Formula & Symmetry & Functional & DOS at EF [per eV per atom] \\
\hline
HfZr9In2 & P4/mmm & r2SCAN meta-GGA & 0.86 \\